Simulation summary

Q: What does r2SCAN give for Pb2HfTiO6 (space group Amm2) (remark: doubtful: it includes the strain energy of another functional's geometry)?
A: The formation energy is -2.7 eV per atom.

Q: What does PBE give for magnesium silicon nitride (space group P3m1)?
A: The formation energy is -0.8 eV per atom.

Q: What does PET-OMat-S (machine-learned potential) give for Zn5HgSe5Te (space group P3m1)?
A: The formation energy is -0.6 eV per atom.

Task: estimate the MACE-MPA-0 (machine-learned potential) result for potassium chromium disulfide (space group R-3m).
Answer: formation energy -0.9 eV per atom

Task: estimate the r2SCAN+rVV10 result for WCrO6 (space group Amm2).
Answer: formation energy -1.9 eV per atom

Task: estimate the optB86b-vdW result for CoCu (space group P-6m2).
Answer: formation energy 0.2 eV per atom

Q: What does r2SCAN+rVV10 give for In2GaBTe6 (space group P-6m2) (remark: doubtful: it includes the strain energy of another functional's geometry)?
A: The formation energy is 0.1 eV per atom.

Q: What does PBEsol give for Cu2GaAlO4 (space group P-3m1)?
A: The formation energy is -1.7 eV per atom.

Q: What does PBE give for TaSi3C2Ge2 (space group Pm)?
A: The formation energy is 0.1 eV per atom.

Task: estimate the PBE+D3(BJ) result for ordered In0.5Ga0.5S (space group P-6m2).
Answer: formation energy -0.6 eV per atom

Q: What does r2SCAN give for GaAlNSb (space group Pmm2)?
A: The formation energy is -0.2 eV per atom.

Q: What does PBEsol give for Be12V (space group I4/mmm)?
A: The formation energy is -0.1 eV per atom.